According to r2SCAN+rVV10, the reaction Ge-S + HBr → Ge-Br + H-S of one molecule with one Ge-S bond in a-GeS$_{2}$ (post-reaction structure for one scissile bond (2.21 Å, chosen for a low TS), attacked Ge center bound to 4 S, leaving-group S to 2 Ge at 99° to the scissile bond) (remark: a learned potential made the glass; the attacked bond doesn't fully break) has a Ge···S separation of the attacked centre and the leaving atom of 2.44 Å, an interatomic distance from the attacked Ge center to the Br of the reacting molecule of 2.51 Å, a separation of the migrating hydrogen from the molecule-derived bromine of 2.81 Å and an interatomic distance between the departing S and the migrating H of 1.35 Å.